First-principles data

TbAgGa2 (space group Pnma), (101) face by r2SCAN meta-GGA -> E_vac − EF 3.63 eV
Cs2MoI6 (space group Fm-3m), (110) surface by r2SCAN+rVV10 -> E_vac − EF 5.73 eV
skutterudite nickel triphosphide, (100) face, spin polarization neglected by r2SCAN meta-GGA -> E_vac − EF 5.25 eV
Ni3B (space group Pnma), (120) surface, no spin by r2SCAN meta-GGA -> E_vac − EF 4.79 eV